Simulation summary

Ga3AlSeTe5 (Cm), (010) surface, 4.1 Å film
functional: DFT (LDA)
calculated E$_{g}$ (direct): 1.460 eV